Compound	Symmetry	Case	Theory	Remark	Result
LaCa4Mg	P4/mmm	-	PBEsol	-	lowest optical phonon at the zone centre (negative if imaginary) 46.54 cm⁻¹; resistivity from phonons at 300 K (in the basal plane) 57.58 μΩ cm; resistivity from phonons at 300 K (along c) 166.6 μΩ cm; electron-phonon coupling constant λ 0.641; electrons' mean free path at 300 K 3.130 nm
CsMg$_4$Bi$_3$	P4/mmm	-	PBEsol	-	bulk modulus 22 GPa
YAgTe$_2$	C2/m	-	PBEsol	doubtful: it relaxed to a cell whose proportions differ from the given one's by over 8%; without LO-TO splitting	top optical phonon 179 cm⁻¹
Cd$_2$SbAsS$_4$Br$_2$	Cm	-	vdW-DF	doubtful	mean electron mass 0.45 electron masses
TaMoInC	P$\bar{6}$m2	-	r2SCAN	-	density 11.06 g/cm³; mean distance to the nearest neighbour 2.352 Å; lattice constant a 3.154 Å; lattice constant c 14.07 Å; mean distance from the Mo site to its 3 nearest neighbours 2.118 Å
germanium disulphide	P4$_2$/nmc	shear strain of +1.2% between the [100] and [001] directions	LDA	-	energy relative to the unstrained cell 0.105 meV/atom; shear stress 0.140 GPa
ZnHg$_3$Te$_4$	Amm2	-	AM05	without LO-TO splitting	top optical phonon 166 cm⁻¹
ScAlN$_2$	P3m1	-0.75% [11$\bar{2}$0] uniaxial strain	DD-PBE0	-	computed band gap 4.47 eV